Computed values

Q: What does r2SCAN+rVV10 give for a neutral As atom on Sb's site in clean InSb(110) (1.80 nm² cell)?
A: The ⟨d(As–host)⟩ for the bonds of As in the top atomic layer is 2.64 Å, the average As–host bond length for As in the second atomic layer is 2.67 Å, the d_mean of the As–host bonds, As in the 3rd atomic layer is 2.69 Å, the average As bond length to host neighbours, 4th atomic layer is 2.67 Å and the average bond length between an As atom in the sixth atomic layer and its host neighbors is 2.67 Å.